crystal & case & theory & remark & result & measured \\
\hline
silicon (Si) & substitutional Fe dopant (Fe$_\text{Si}$) & HSE & less sure for a partly filled d or f shell; this method missed its lab check & (0/+1) donor level above the valence band 0.14 eV; (0/+1) donor level below the conduction band 1.00 eV & Si (Fd-3m): defect level above the valence band = 0.4 eV (for Fe, donor), defect level below the conduction band = 0.7 eV (for Fe, donor) \\
amorphous In-Zn mixed oxide with a molar In-to-Zn ratio of 1:5 & In atom (bonded to 5 O; to 6 O without the defect; 2.42 Å from the defect) at an O vacancy (charge +2; the missing O was bonded to 2 In and 2 Zn; nearest metals In at 2.2 Å, Zn at 2.2 Å, In at 2.4 Å, Zn at 2.5 Å and Zn at 3.2 Å) & r²SCAN & such values missed their lab check, which had only other elements; a learned potential made the glass; the structure isn't a minimum in HSE06 & ¹¹⁵In C_Q 162 MHz; asymmetry parameter η of the electric field gradient tensor 0.89 & - \\